Within r²SCAN, La8RuZn2 (C2/m) is found to have a real part of the dielectric constant at a wavelength of 633 nm of -9.3 and an imaginary permittivity ε″ at 633 nm of 23.

Within r²SCAN, Zr3TaC4 (Pm-3m) is found to have a real part of the dielectric constant at a wavelength of 633 nm of 9.1 and an imaginary permittivity ε″ at 633 nm of 9.5.

Within r²SCAN, UNTe (P4/nmm) is found to have a real part of the dielectric constant at a wavelength of 633 nm of 8.1 and an imaginary permittivity ε″ at 633 nm of 16.

YCoGa4 (Cmcm) was studied in r²SCAN, where its real part of the dielectric constant at a wavelength of 633 nm equals 1.8 and its imaginary permittivity ε″ at 633 nm equals 25.

NbV2Fe3 (P4/mmm) was studied in r²SCAN, where its real part of the dielectric constant at a wavelength of 633 nm equals -0.81 and its imaginary permittivity ε″ at 633 nm equals 20.

TaSn (P213) was studied in r²SCAN, where its real part of the dielectric constant at a wavelength of 633 nm equals 4.7 and its imaginary permittivity ε″ at 633 nm equals 19.

V2Zn (Fmmm) was studied in r²SCAN, where its real part of the dielectric constant at a wavelength of 633 nm equals 2.9 and its imaginary permittivity ε″ at 633 nm equals 22.

SrPt2In (R-3m) was studied in r²SCAN, where its real part of the dielectric constant at a wavelength of 633 nm equals -8.4 and its imaginary permittivity ε″ at 633 nm equals 9.1.

Within r²SCAN, NbWMo6 (P4/mmm) is found to have a real part of the dielectric constant at a wavelength of 633 nm of -1.1 and an imaginary permittivity ε″ at 633 nm of 28.

Within r²SCAN, Ag4AuIn (C2/m) is found to have a real part of the dielectric constant at a wavelength of 633 nm of -16 and an imaginary permittivity ε″ at 633 nm of 5.9.

Within r²SCAN, HoTiGe (P4/nmm) is found to have a real part of the dielectric constant at a wavelength of 633 nm of 11 and an imaginary permittivity ε″ at 633 nm of 18.

Within r²SCAN, Pt4GaSi3 (Pm) is found to have a real part of the dielectric constant at a wavelength of 633 nm of 11 and an imaginary permittivity ε″ at 633 nm of 16.

Within r²SCAN+rVV10, Mg2RhBi5 (Cmcm) is found to have a real part of the dielectric constant at a wavelength of 633 nm of -6.0 and an imaginary permittivity ε″ at 633 nm of 27.

Within r²SCAN, YRh2B (P6_222) is found to have a real part of the dielectric constant at a wavelength of 633 nm of 5.5 and an imaginary permittivity ε″ at 633 nm of 24.

Within r²SCAN, ScHfFeCu (P4mm) is found to have a real part of the dielectric constant at a wavelength of 633 nm of 0.74 and an imaginary permittivity ε″ at 633 nm of 13.

NiPt2Te6 (C2/m) was studied in r²SCAN+rVV10, where its real part of the dielectric constant at a wavelength of 633 nm equals 5.1 and its imaginary permittivity ε″ at 633 nm equals 22.

Within r²SCAN, Ca3PdAu2Sn3 (P-62m) is found to have a real part of the dielectric constant at a wavelength of 633 nm of -7.6 and an imaginary permittivity ε″ at 633 nm of 21.

Pt2ZrAl (Pnma) was studied in r²SCAN, where its real part of the dielectric constant at a wavelength of 633 nm equals 5.0 and its imaginary permittivity ε″ at 633 nm equals 23.

La6GeAs3P2 (C2/m) was studied in r²SCAN+rVV10, where its real part of the dielectric constant at a wavelength of 633 nm equals 5.6 and its imaginary permittivity ε″ at 633 nm equals 7.7.

ThCoGa4 (Cmcm) was studied in r²SCAN, where its real part of the dielectric constant at a wavelength of 633 nm equals -0.33 and its imaginary permittivity ε″ at 633 nm equals 29.

Ca3MgPt8 (R3m) was studied in r²SCAN, where its real part of the dielectric constant at a wavelength of 633 nm equals -6.3 and its imaginary permittivity ε″ at 633 nm equals 18.

Within r²SCAN, AgZn3Al (Cm) is found to have a real part of the dielectric constant at a wavelength of 633 nm of -27 and an imaginary permittivity ε″ at 633 nm of 22.

Within r²SCAN, Sr3Ag2In9 (Immm) is found to have a real part of the dielectric constant at a wavelength of 633 nm of -6.7 and an imaginary permittivity ε″ at 633 nm of 26.

AcAmN2 (R-3m) was studied in r²SCAN, where its real part of the dielectric constant at a wavelength of 633 nm equals 5.4 and its imaginary permittivity ε″ at 633 nm equals 6.1.